Calculated properties

Calculations on Co3 Cr1 O8 (C2/m) with r2SCAN+U+rVV10 yield an E_exfol of 22.5 meV/Å², an exfoliation energy of 52 meV/atom, a monolayer E_vac − E_VBM of 8.26 eV and an electron affinity of an isolated layer of 7.61 eV.
Calculations on Cd1 P1 S1 Se2 (C2/m) with r2SCAN+rVV10 yield an E_exfol of 16.0 meV/Å², an exfoliation energy of 57 meV/atom, a monolayer E_vac − E_VBM of 6.04 eV and an electron affinity of an isolated layer of 3.98 eV.